Within GAM, Hf at the vanadium position in spinel Mg2VO4 (1 in 4) is found to have an electronic DOS in a window of about ±0.4 eV centered on the Fermi energy of 0.283 states/eV per atom, a spin polarization near the Fermi level of 99.95 %, a total magnetic moment per cell of 2.999 Bohr magnetons and a maximum site-projected spin moment of 1.160 Bohr magnetons.

Within N12, AgZn7Ga4 [P-3m1, #164] is found to have an electronic DOS in a window of about ±0.4 eV centered on the Fermi energy of 0.308 states/eV per atom.

The (10-10) surface of CoAlF6 [R-3] (7.2 Å film) was studied in DFT-HSE06, where its maximum site-projected spin moment equals 3.327 Bohr magnetons.

A neutral Au self-interstitial in NiAu7 [Fm-3m, #225] (32-atom cell) was studied in HISS (remark: doubtful: the average over energy may be far from the value at the Fermi level itself, and can even change the other way), where its electronic DOS in a window of about ±0.4 eV centered on the Fermi energy equals 0.252 states/eV per atom.

Within GAM, the (110) face of Sc4AsSe4 [I4/m, #87] (6.0 Å film) is found to have a γ_surf of 0.68 J/m^2.

Within AM05, Sb at the Se position in magnesium indium selenide (MgIn2Se4) [Fd-3m, #227] (3.12% Sb) is found to have a total magnetic moment per cell of 1 Bohr magnetons and a maximum site-projected spin moment of 0.173 Bohr magnetons.

Within DFT-r2SCAN, the (0001) surface of Co2Ga2Sn [P-3m1] (9.7 Å film) is found to have a work function of 4.81 eV.

Within DFT-r2SCAN, magnesium selenide (MgSe) [Cm, #8] is found to have a directionally averaged hole effective mass (harmonic mean) of 0.619 m0.